Calculated properties

Compound  Symmetry  System  Functional  Remark  Result
Cu  Fm3̄m  vacancy-mediated migration of Ca, substituting for Cu, as a complex with a vacant Cu site  PBEsol on r²SCAN geometries  not checked against measurements  migration barrier in all three dimensions 0.95 eV; peak energy of the highest impurity–vacancy exchange step, measured from the most strongly bound impurity–vacancy pair 0.95 eV; solute–vacancy binding energy (positive = attractive) 0.74 eV
amorphous In-Zn oxide (In:Zn = 2:1)  -  In atom (bonded to 6 O at 2.14 to 2.32 Å), defect-free, quenched sample 6  r²SCAN with semicore states  such values missed their lab check, which had only other elements; a learned potential made the glass  indium-115 quadrupolar coupling C_Q 192 MHz
Hf_Si near the HfO₂/Si(001) interface  -  0.4 Å into a-HfO₂ from interface 2 (lower Si(001)/a-HfO₂ interface), site bonded to 2 O and 2 Si  r²SCAN  one site in one model; includes a wider rearrangement of the stack; the same calculation in HSE06 missed its lab check  Fermi energy relative to the Si VBM at which charge states +1 and 0 are equally stable 0.21 eV
Rh (111) surface, no adsorbates  -  etch step CCl4(g) → CCl3 (on 2 Rh) + Cl (on 3 Rh), where the CCl3 is held only through its Cl, with no bond from its C to the surface (CCl4 breaking its C-Cl bond), 0.99 nm² surface cell  RPBE//r²SCAN+rVV10  not checked against measurements; its electronic state is in doubt; r2SCAN+rVV10's magnetism here may be an artefact  activation energy Ea, referenced to the adsorbed state 0.04 eV; TS energy relative to separated reactants 0.55 eV; effective activation energy Ea,eff (largest uphill climb from any state to a later one) 0.55 eV
amorphous GaZnO_x (Ga/Zn = 1/1)  -  Ga atom (bonded to 4 O at 1.81 to 1.88 Å) (the higher in coupling of 2 such), defect-free, melt-quenched sample 5  r²SCAN with semicore states  such values missed their lab check; a learned potential made the glass  quadrupole interaction constant C_Q of the ⁷¹Ga nucleus 16.2 MHz
aluminum nitride (AlN)  -  substitutional Ta impurity at the Al site, charge 0, spin 1, about C3v symmetry, nucleus: N with 3 Al at 1.86 to 1.89 Å and 1 Ta at 2.04 Å, 2.04 Å from the atom with the most spin, mean of 3 alike  HSE06  -  ¹⁴N A-tensor eigenvalue of smallest magnitude 1.27 MHz; nitrogen-14 hyperfine interaction tensor eigenvalue with the middle absolute value -2.54 MHz; ¹⁴N hyperfine A-tensor eigenvalue with the largest absolute value -2.79 MHz; core spin-polarisation contribution to the ¹⁴N Fermi contact term -0.65 MHz
vitreous Hf₂Si₂O₅N₂  -  one He atom, at one cell's bottleneck, in a ring of 2 Hf, 6 Si, 1 N and 7 O atoms, centred 1.97 Å from the nearest atom of the undisturbed glass, closest contact He to O 2.19 Å, at the transition state  r²SCAN+rVV10  a learned potential made the glass  He Bader charge -0.03 e; maximum host-atom displacement 0.25 Å; strain energy of the glass network 0.14 eV
H_i defect in amorphous In-Ga-Zn oxide, cation ratio In:Ga:Zn = 1:3:6  -  154-atom supercell, sample 7  DD-PBE0 + transition-state theory with r²SCAN prefactors  a learned potential made the glass; the activation energy is too high, to judge by measurements  log10 of the defect diffusion coefficient in cm²/s at 100 °C, with the Fermi level at the CBM and trapping at charge -1 -21.2; log10 of the defect diffusion coefficient in cm²/s at 200 °C, with the Fermi level at the CBM and trapping at charge -1 -16.8; log10 of the defect diffusion coefficient in cm²/s at 300 °C, with the Fermi level at the CBM and trapping at charge -1 -14.1; log10 of the defect diffusion coefficient in cm²/s at 400 °C, with the Fermi level at the CBM and trapping at charge -1 -12.1
amorphous InGaO_x (In/Ga = 2/1)  -  O atom (neighbours Ga at 1.93 Å (which has 4 O), In at 2.11 Å (5 O), In at 2.23 Å (5 O), In at 2.31 Å (6 O); 2.26 Å from the defect) at an O vacancy holding one H (charge +1; as H on metal; the missing O was bonded to 4 In; nearest metals In at 2.1 Å, In at 2.1 Å, In at 2.4 Å, In at 2.5 Å and Ga at 3.4 Å)  HSE06 on r²SCAN geometries  such values missed their lab check; a learned potential made the glass  C_Q (e²qQ/h) of ¹⁷O 2.78 MHz; electric-field-gradient (EFG) asymmetry η 0.55
the gas-phase dissociative ionization e⁻ + CuCp(PH3) → Cu(PH3)⁺ + Cp + 2 e⁻  -  -  CCSD(T)//ωB97X-D3(BJ)  not checked against measurements  reaction threshold energy from thermochemistry at 0 K 9.84 eV
TaN  P-62m  interstitial I, I takes a site of N and pushes that atom out, under 1 bar each of HI and H2, if no compound forms  r²SCAN+rVV10 on rescaled r²SCAN geometries  not checked against measurements; the small cell strains the interstitial, raising its energy  log₁₀ ceq (dissolved I atoms per host atom, T = 100 °C) -178.2; log₁₀ ceq (dissolved I atoms per host atom, T = 400 °C) -101.3; log₁₀ ceq (dissolved I atoms per host atom, T = 800 °C) -65.6
O-covered Mo(110) (2×1, 0.5 ML, threefold hollows)  -  band of the up-and-down vibration of H bonded to three Mo (mixed with the in-plane vibration of H bonded to three Mo; one mode per cell) at the reacting site after the step H2O → OH* + H* (H2O dissociates at a bond to H), cell area 1.1 nm²  PBEsol  not checked against measurements; the product may have lower forms  out-of-plane IR intensity per cell 1.2 km/mol
zinc oxide (ZnO)  -  substitutional S impurity at the O site, charge +1, spin 1/2, about C1 symmetry, nucleus: O with 4 Zn at 1.94 to 1.99 Å, 3.28 Å from the atom with the most spin  HSE06  this charge is never the stable one; not fully relaxed; probably depends on the cell's size; sensitive to the k-mesh  Fermi contact hyperfine coupling a_iso of ¹⁷O -3.20 MHz; anisotropic ¹⁷O hyperfine coupling constant b (A∥ = a + 2b) -6.57 MHz; ∫(ρ↑ − ρ↓) dV over the atom's Voronoi cell 0.036 electrons; integrated s spin density inside the atomic PAW sphere 0.001 electrons; integrated p spin density inside the atomic PAW sphere 0.034 electrons
aqueous [WOF₃(H₂O)₂] + e⁻ = [WF₃(OH)₂(H₂O)]⁻  -  -  ωB97M-V/SMD//B3LYP-D4 with 12 explicit outer waters  the method's mean absolute error on like measurements is 0.19 V; a species may have a lower form  standard reduction potential E° versus the standard hydrogen electrode -0.84 V
reaction W((CH3)3CN)2(N(CH3)2)2(g) + 2 AlH3(N(CH3)3)(g) → W(s) + 2 AlH3(g) + 6 CH3NCH2(g) + 3 C2H6(g)  -  -  ωB97M(2) with measured sublimation enthalpies  the same calculation in ωB97M-V missed its lab check  enthalpy of reaction at 298 K 8.24 eV
monoclinic HfO₂  P2₁/c  substitutional Sr impurity at the Hf site complexed with a substitutional W impurity at the Hf site, charge -2, spin 1, about C1 symmetry, nucleus: Hf with 7 O at 2.04 to 2.24 Å, 3.39 Å from the atom with the most spin  PBEsol on HSE06 geometries  -  ∫(ρ↑ − ρ↓) dV over the atom's Voronoi cell 0.012 electrons
the aqueous cleavage of the Si-N bond of Si(NH2)2(OH)-NHSiH3 (a cluster model of silicon nitride) by F⁻  -  no further explicit waters, etchant at 1 mol/L, associative path  LC-ωPBE-D3(BJ)/SMD//B3LYP-D4  this method missed its lab check; with so few waters the barrier may be far off; ωB97M-V's Si-N barriers are far below those from measured etch rates  maximum Gibbs energy rise from the reactants or any minimum to a later transition state at 25 °C 83.2 kJ/mol; log10 of the per-bond transition state theory rate in s⁻¹ at 25 °C in 1 M etchant -1.8
the aqueous equilibrium [Ce(C10H12N2O8)(H2O)2]⁻ ⇌ [Ce(C10H12N2O8)(OH)]²⁻ + H2O + H⁺  -  ligand, in any protonation state: ethylenediaminetetraacetate  PBE0-D3(BJ)/SMD//B3LYP-D4 with 12 explicit outer waters  the same calculation in ωB97M-V/SMD missed its lab check; the method's mean absolute error on like measurements is 2.2 log units  dissociation constant (pKa, 25 °C) 9.4
α-quartz GeO2  P3121  F on O's site next to Hf on Ge's site, charge 0, spin 1/2, about C1 symmetry, nucleus: Ge with 3 O at 1.75 to 1.77 Å, with the most spin  r²SCAN on HSE06 geometries  this charge is never the stable one; the sign means little, as η is near 1  ⁷³Ge quadrupolar coupling constant 15.7 MHz
SiO₂ on fully strained Si₀.₅Ge₀.₅(001) (a∥ = a_Si)  -  Si dangling bond (backed by two Si and one Ge, a centre of the Pb family) near the interface, 0.9 Å into the Si0.5Ge0.5 from interface 1, total charge 0, reaction: Si-F + H2O → Si-OH + HF  HISS + transition-state theory with a kT/h prefactor  one path at one site in one model; the reactants have a lower arrangement; not checked against measurements  log10 kf (kf in s⁻¹, ZPE-corrected) at 125 °C 2.1; log10 kf (kf in s⁻¹, ZPE-corrected) at 400 °C 6.7
reaction Si2H6* → 2 SiH3* on Si-terminated CoSi2(111) precovered with 0.7 iPr-dad per nm²  -  1.49 nm² cell, iPr-dad: 1,4-diisopropyl-1,4-diazabutadiene  RPBE//rev-vdW-DF2  -  reverse Ea relative to isolated adsorbed products 2.32 eV; ETS relative to the gas-phase reactant 1.22 eV
wurtzite ZnO with Na on 16.7% of the cation sites and B on 16.7% of the cation sites  -  stress-free, one quasi-random Zn32Na8B8O48 cell  PBEsol  not checked against measurements  ε⊥^S (static, E ⊥ c) 10.18; εzz (static, z ∥ c) at constant strain 10.20
the gas-phase oxidative addition Pt(CH3)2(CO)2 + SiH2Cl2 → PtH(SiHCl2)(CH3)2(CO)2  -  -  PW6B95-D3(BJ)//ωB97X-D3(BJ)  the same calculation in ωB97M-V missed its lab check on transition metals' reaction enthalpies  enthalpy of reaction at 298 K 21.1 kJ/mol
aqueous cleavage of the Si-O bond of Si(SiH3)3-OH (a cluster model of silicon) by OH⁻  -  extra explicit waters: 3, etchant: 1 M, mechanism: associative  B3LYP-D4/C-PCM  this method missed its lab check  free energy difference at 25 °C between the two points that fix the ωB97M-V barrier (upper minus lower) 70.3 kJ/mol
gallium antimonide (GaSb)  -  substitutional Cu impurity at the Ga site, net magnetization 1 μB (q = -1), 0 μB (q = -2)  HSE06  depends on the cell's size; from an extrapolated curve; such barriers missed their lab check, and real ones can be far lower  classical hole-capture energy barrier from the crossing of the configuration-coordinate curves, initial charge -2 0.39 eV
iridium silicide (IrSi)  Pnma  P interstitial defect, kick-out configuration with P on the Si site, in equilibrium with 1 bar P2, provided no compound precipitates  r²SCAN+rVV10 on rescaled r²SCAN geometries  not checked against measurements; the lowest interstitial has a host atom off its site, which may take a high barrier to reach; in the undisturbed crystal it would dissolve less, bind to vacancies more strongly and perhaps move faster  log₁₀ ceq (dissolved P atoms per host atom, T = 100 °C) -16.9; log₁₀ ceq (dissolved P atoms per host atom, T = 400 °C) -11.4; log₁₀ ceq (dissolved P atoms per host atom, T = 800 °C) -8.8
uncovered Co(0001) surface  -  reaction ZnEt* → Zn* + Et* (further dissociation; following ZnEt2 → ZnEt* + Et*; the grafted Zn is bonded to three Co of the surface), 0.84 nm² surface cell  r²SCAN+rVV10  not checked against measurements  activation energy barrier (Ea) 0.96 eV; activation energy of the reverse reaction 0.72 eV
one additional Ir atom in a densified amorphous SiO₂ network  -  charge q = +2, EF − E_VBM = Eg/2, mean of the per-cell minimum-energy sites  r²SCAN  not checked against measurements; the glass is a bond-switching model  solution energy relative to bulk Ir 7.19 eV; insertion energy relative to an isolated Ir atom 0.08 eV
HfO2/SiO2 on Si(001)  -  O atom (bonded to 2 Si at 1.65 to 1.66 Å with an angle of 142°; 5.8 Å from the defect's centre; 0.1 Å into the Si from the Si/SiO2 interface at the channel's upper face) at interstitial H (charge 0; spin moment 1 μB; 1.4 Å into the amorphous SiO2 from the Si/SiO2 interface at the channel's upper face) in a stack  HSE06 ΔSCF  atoms' shifts narrowly missed their lab check; one small model of the interface; the mean of any spin-split line; includes this model's interface dipole  ΔBE of O 1s (reference: mean line inside the a-SiO₂ on top of the channel, defect absent) -1.01 eV
SiH(NMe2)3 adsorbed on a free monolayer of WSe2  -  molecular adsorption, coverage 0.66 nm⁻²  ωB97M-V//r²SCAN+rVV10  not checked against measurements  E_slab+ads − E_slab − E_ads,free -0.74 eV
tungsten silicide (WSi₂)  I4/mmm  Re interstitial defect  RPBE on r²SCAN geometries  not checked against measurements; may not be converged with the cell's size  solution energy of Re relative to bulk Re 7.65 eV
diffusion of the pair of substitutional Cl and a vacancy on Al sites along the Σ5 (210)[001] symmetric tilt grain boundary in L12 Al3Sc  -  -  r²SCAN  not checked against measurements  migration energy along [001] 1.72 eV; migration energy along [12̄0] 1.99 eV; migration barrier along the easiest direction, referenced to bulk 0.12 eV; migration barrier in the easiest direction minus the bulk's, plus the segregation energy -2.31 eV